Calculated properties

| Compound | Space group | Functional | Shear modulus [GPa] | Young's modulus [GPa] | Poisson ratio | Density [g/cm³] | Hydrostatic bulk modulus [GPa] | Universal anisotropy index | observed |
|---|---|---|---|---|---|---|---|---|---|
| NiPd4In5 | P4/mmm | r2SCAN | 36.0 | 99.1 | 0.38 | 10.4 | 135 | 2.1 | - |
| Li2PdAl | F-43m | r2SCAN | 32.5 | 85.0 | 0.31 | 4.38 | 73.2 | 1.8 | - |
| MnNbMoO$_{6}$ | P4$_{2}$nm | r²SCAN+U | 77.0 | 202 | 0.31 | 5.42 | 177 | 1.1 | - |
| BaMg5Cu2 | Immm | r2SCAN | 16.2 | 42.6 | 0.31 | 3.38 | 37.4 | 1.0 | - |
| RbVOF$_{3}$ | Pbam | r²SCAN+U | 18.6 | 47.5 | 0.28 | 3.61 | 31.5 | 2.0 | - |
| Nb$_{3}$CrB$_{7}$ | Cmcm | r2SCAN | 216 | 517 | 0.20 | 6.66 | 284 | 0.02 | - |
| Th$_{2}$N$_{2}$S | P$\bar{3}$m1 | r2SCAN | 65.7 | 169 | 0.28 | 8.96 | 128 | 0.14 | density 9.04 g/cm³ (Ce2O2S type, X-ray density, X-ray diffraction) |
| CaFe$_{2}$AsP | I4mm | r2SCAN | 31.5 | 80.7 | 0.28 | 4.93 | 57.7 | 1.3 | - |